compound & symmetry & theory & result \\
\hline
Zr2RhAs & P21/m & r2SCAN & V_zz(Rh) 4.49 ×10²¹ V/m²; quadrupole asymmetry parameter for rhodium 0.37; V_zz(As) -2.06 ×10²¹ V/m²; quadrupole asymmetry parameter for arsenic 0.93; abs(C_Q) for As 15.5 MHz; highest-frequency As NQR line 8.80 MHz \\
LaYNi₄Sn₂ & P6̄m2 & r2SCAN & V_zz(Sn) 14.6 ×10²¹ V/m²; quadrupole asymmetry parameter for tin 0.00 \\
LiRaP & Pnma & r²SCAN+rVV10 & V_zz(P) 2.23 ×10²¹ V/m²; quadrupole asymmetry parameter for phosphorus 0.20 \\
Sr6NiAu2 & R-3 & r2SCAN & V_zz(Sr) -3.50 ×10²¹ V/m²; quadrupole asymmetry parameter for strontium 0.79; abs(C_Q) for Sr 25.8 MHz; highest-frequency Sr NQR line 4.07 MHz; V_zz(Ni) -0.71 ×10²¹ V/m²; quadrupole asymmetry parameter for nickel 0.00 \\